FeCoPtNi (space group Pmmm), +1.5% uniaxial strain along [010]
functional: WC
density of states N(E) averaged over approximately EF ± 0.2 eV: 0.741 states/eV per atom
⟨vF⟩: 3.668 10⁵ m/s
degree of spin polarisation around EF: -36.73 %
largest local magnetic moment (spin contribution): 2.879 Bohr magnetons

SnAu6Sr2 (space group C2/m)
functional: WC
density of states N(E) averaged over approximately EF ± 0.2 eV: 0.298 states/eV per atom

MoTaS2Se2, freestanding sheet
functional: LDA
density of states N(E) averaged over approximately EF ± 0.2 eV: 0.568 states/eV per atom

Co4RhRu (space group C2/m)
functional: AM05
density of states N(E) averaged over approximately EF ± 0.2 eV: 1.538 states/eV per atom
degree of spin polarisation around EF: -42.49 %
largest local magnetic moment (spin contribution): 1.882 Bohr magnetons